* Hg2Cd2Se2TeS (No. 1): PBEsol modulus of rigidity (Hill average) 14.46 GPa, Young's modulus E in the Hill approximation 39.61 GPa, Voigt-Reuss-Hill Poisson ratio ν_VRH 0.369, polycrystalline P-wave velocity 3.208 km/s, polycrystalline transverse sound velocity 1.462 km/s, Debye temperature ΘD from the average sound velocity 159.8 K
* ordered Ta1.5Nb0.5Ru3 (No. 38): PET-OMat-S (machine-learned potential) modulus of rigidity (Hill average) 73.36 GPa, Young's modulus E in the Hill approximation 198.4 GPa, ω_max(Γ) of the simulation cell 249.7 1/cm, Ta2Ru3–Nb2Ru3 mixing energy (I4/mmm endmembers as reference) 0.667 meV atom⁻¹, Voigt-Reuss-Hill Poisson ratio ν_VRH 0.352, polycrystalline P-wave velocity 4.979 km/s
* RbCdInI6 (No. 149): SevenNet-l3i5 (machine-learned potential) modulus of rigidity (Hill average) 3.13 GPa, Young's modulus E in the Hill approximation 8.29 GPa, c11 18.35 GPa, c12 9.47 GPa, c13 5.49 GPa, c33 6.47 GPa
* YRuO3 (No. 62): MACE-MPA-0 (machine-learned potential) modulus of rigidity (Hill average) 49.63 GPa, Young's modulus E in the Hill approximation 137.0 GPa, Voigt-Reuss-Hill Poisson ratio ν_VRH 0.381, polycrystalline P-wave velocity 6.182 km/s, polycrystalline transverse sound velocity 2.714 km/s, Debye temperature ΘD from the average sound velocity 401.5 K
* Sr2YLuAg2Se6 (No. 8): PET-MAD-S 1.6 (machine-learned potential) modulus of rigidity (Hill average) 25.34 GPa, Young's modulus E in the Hill approximation 65.55 GPa, ω_max(Γ) of the simulation cell 200.8 1/cm, SrYAgSe3–SrLuAgSe3 mixing energy (C2/m endmembers as reference) -0.069 meV atom⁻¹, Voigt-Reuss-Hill Poisson ratio ν_VRH 0.293, polycrystalline P-wave velocity 3.795 km/s
* CoIr3Sb4S4 (R3): SevenNet-0 (machine-learned potential) modulus of rigidity (Hill average) 36.08 GPa, Young's modulus E in the Hill approximation 98.23 GPa, c11 169.6 GPa, c12 97.22 GPa, c13 93.77 GPa, c33 156.6 GPa
* Ga2AlAsSe3 (No. 8): PBE0-1/3 modulus of rigidity (Hill average) 28.23 GPa, Young's modulus E in the Hill approximation 69.69 GPa, Voigt-Reuss-Hill Poisson ratio ν_VRH 0.234, polycrystalline P-wave velocity 4.191 km/s, polycrystalline transverse sound velocity 2.468 km/s, Debye temperature ΘD from the average sound velocity 280.4 K
* Cu5InSb (No. 123): PET-OMat-S (machine-learned potential) modulus of rigidity (Hill average) 16.90 GPa, Young's modulus E in the Hill approximation 47.85 GPa, c11 100.4 GPa, c12 95.09 GPa, c13 86.41 GPa, c33 121.8 GPa
* Mg3Ir2PtIn3 (P-62m): SevenNet-l3i5 (machine-learned potential) modulus of rigidity (Hill average) 29.03 GPa, Young's modulus E in the Hill approximation 79.48 GPa, c11 177.3 GPa, c12 105.8 GPa, c13 84.24 GPa, c33 92.70 GPa
* W8Al3C (P422): MACE-MPA-0 (machine-learned potential) modulus of rigidity (Hill average) 93.67 GPa, Young's modulus E in the Hill approximation 256.4 GPa, ω_max(Γ) of the simulation cell 490.6 1/cm, Voigt-Reuss-Hill Poisson ratio ν_VRH 0.369, polycrystalline P-wave velocity 5.485 km/s, polycrystalline transverse sound velocity 2.500 km/s
* GaIn2P3 (Imm2): PET-MAD-S 1.6 (machine-learned potential) modulus of rigidity (Hill average) 36.62 GPa, Young's modulus E in the Hill approximation 93.26 GPa, Voigt-Reuss-Hill Poisson ratio ν_VRH 0.273, calculated Vickers hardness (empirical relation) 5.530 GPa, polycrystalline P-wave velocity 5.071 km/s, polycrystalline transverse sound velocity 2.832 km/s
* InAl2NP2 (No. 44): PBEsol modulus of rigidity (Hill average) 48.96 GPa, Young's modulus E in the Hill approximation 126.2 GPa, Voigt-Reuss-Hill Poisson ratio ν_VRH 0.289, calculated Vickers hardness (empirical relation) 7.392 GPa, polycrystalline P-wave velocity 6.659 km/s
* wurtzite boron phosphide: r2SCAN modulus of rigidity (Hill average) 175.9 GPa, Young's modulus E in the Hill approximation 392.6 GPa, c11 430.3 GPa, c12 57.10 GPa, c13 19.74 GPa, c33 481.1 GPa [expt.: BP (F-43m): shear modulus 136 GPa, Young's modulus 324 GPa]
* cubic antiperovskite Sr3SiO: SevenNet-l3i5 (machine-learned potential) modulus of rigidity (Hill average) 24.85 GPa, Young's modulus E in the Hill approximation 62.18 GPa, c11 78.87 GPa, c12 23.06 GPa, c44 23.00 GPa, Voigt-Reuss-Hill Poisson ratio ν_VRH 0.251
* In7P5Sb2 (No. 160): PET-MAD-S 1.6 (machine-learned potential) modulus of rigidity (Hill average) 26.05 GPa, Young's modulus E in the Hill approximation 67.80 GPa, c11 94.81 GPa, c12 39.32 GPa, c13 33.74 GPa, c33 109.2 GPa
* Al3InSb2Bi2 (No. 42): PET-OMat-S (machine-learned potential) modulus of rigidity (Hill average) 21.86 GPa, Young's modulus E in the Hill approximation 55.61 GPa, ω_max(Γ) of the simulation cell 295.7 1/cm, In2SbBi–Al2SbBi mixing energy (P-4m2 endmembers as reference) 6.269 meV atom⁻¹, Voigt-Reuss-Hill Poisson ratio ν_VRH 0.272, polycrystalline P-wave velocity 3.615 km/s